[RPBE at r2SCAN's lattice] 4H-carborundum (#186), O_{i}–Sc_{Si} pair, 4H polytype, charge +1, C1 but nearly Cs symmetry, local vibrational mode: the highest of 2, mainly a stretch of C-O (remark: the ground state's spin is unsure): harmonic wavenumber ν̃ = 1175 cm^-1
[r2SCAN+rVV10] α-cristobalite SiO2(101) with 4.9 single silanols per nm², band of the Hf-O stretch of OH bonded to two Hf (mixed with the skeletal bend at Hf bonded to three Cl and two O; one mode per cell) at the reacting site after the step Hf-O-H* + HfCl4 → Hf-O-HfCl3* + HCl (earlier: HfCl4 binds at O-H and loses Cl as HCl, then H2O replaces the grafted group's Cl with OH, releasing HCl (three times)), 1.6 nm² cell (remark: such values missed their lab check in r2SCAN+rVV10; the product may have lower forms): band position (harmonic approximation) = 525 cm^-1
[PBEsol] β-Si3N4(0001) with 6.0 NH2/nm² and 6.0 NH/nm², band of the Si-N stretch of NH2 bonded to Si (mixed with the motion of the slab's own bonds; 3 modes per cell) at the reacting site after the step N-H* + SiMe3(NMe2) → N-SiMe2(NMe2)* + CH4, A_cell = 1.5 nm² (remark: such values missed their lab check in r2SCAN+rVV10; the product may have lower forms): intensity-weighted centroid of the harmonic frequencies = 834 cm^-1
[rev-vdW-DF2] bare silicon (001) surface with a 2×1 reconstruction, band of the antisymmetric Si-C stretch of C bonded to four Si (mixed with the rock of SiH3 bonded to C; one mode per cell) at the reacting site after the step SiH4(g) → SiH3* + H* (at the two atoms of one dimer (bare Si and bare C)), A_cell = 2.4 nm² (remark: another conformer than in r2SCAN+rVV10; the product may have lower forms): band position (harmonic approximation) = 698 cm^-1
[PBEsol] monoclinic HfO2(001) after amination, bearing bridging NH2 at 3.8 nm⁻² and bridging OH at 3.8 nm⁻², band of the symmetric Si-C stretch of CH3 bonded to Si (one mode per cell) at the reacting site after the step N-H* + SiMe3(NMe2) → N-SiMe3* + HNMe2, A_cell = 1.1 nm² (remark: such values missed their lab check in r2SCAN+rVV10; the product may have lower forms): band position (harmonic approximation) = 608 cm^-1
[r2SCAN+rVV10] H2S-covered zinc-blende ZnS(110) (one molecule per topmost Zn, degree of dissociation into SH and H equal to 1/3), band of the S-H stretch of weakly hydrogen-bonded SH2 bonded to Zn (the 3rd highest in wavenumber of 4 such; one mode per cell), A_cell = 1.2 nm²: band position (harmonic approximation) = 2343 cm^-1, harmonic frequency with H replaced by D = 1685 cm^-1
[r²SCAN] HfSiO4 (I41/amd), B on Si's site next to Ti on Hf's site, charge -1, C2v symmetry, local vibrational mode: the highest of 4, in a phonon gap (remark: its lab check passed, but had no case like this): harmonic wavenumber ν̃ = 838 cm^-1
[PBEsol at r2SCAN's lattice] w-aluminium nitride, S_{N}–O_{N} pair, charge 0, C1 symmetry, local vibrational mode: the only one, in a phonon gap (remark: its lab check passed, but had no case like this): harmonic wavenumber ν̃ = 594 cm^-1
[HSE06 at r2SCAN's lattice] ZB gallium(III) arsenide, H_{i}–S_{As} pair, charge 0, C3v symmetry, local vibrational mode: the 3rd highest of 4, 2-fold degenerate (remark: may lie within the host's longitudinal optical band): harmonic wavenumber for a supercell of 64 lattice sites with single-k-point sampling = 303 cm^-1
[r2SCAN+rVV10] bare Rh(111), band of the symmetric C-H stretch of CH3 bonded to O (one mode per cell) at the reacting site before the step OMe* + H* → MeOH (earlier: MeOH dissociates at a bond to H), 1.0 nm² cell (remark: such values missed their lab check in r2SCAN+rVV10): band position (harmonic approximation) = 2997 cm^-1, anharmonic frequency (Morse estimate) = 2866 cm^-1, harmonic frequency with H replaced by D = 2142 cm^-1
[rev-vdW-DF2] pristine Ru(0001) slab, band of the symmetric Ru-Ti stretch of Ti bonded to two Cl and four Ru (mixed with the symmetric Ti-Cl stretch of Cl bonded to Ru and Ti; one mode per cell) at the reacting site before the step TiCl2* → TiCl* + Cl* (earlier: TiCl4 dissociates at its bond to Cl, then the fragment gives Cl to the face), A_cell = 1.0 nm² (remark: such values missed their lab check in r2SCAN+rVV10): band position (harmonic approximation) = 308 cm^-1
[rev-vdW-DF2] amorphous InGaZnO4 with 6.9 OH per nm², band of the umbrella of CH3 bonded to C (2 modes per cell) at the reacting site before the step O-AlMe(OiPr)* + H2O → O-Al(OH)(OiPr)* + CH4 (earlier: AlMe2(OiPr) monomer binds at O-H and loses Me as CH4), 1.2 nm² cell (remark: such values missed their lab check in r2SCAN+rVV10; one small patch, and a learned potential made the glass): intensity-weighted centroid of the harmonic frequencies = 1354 cm^-1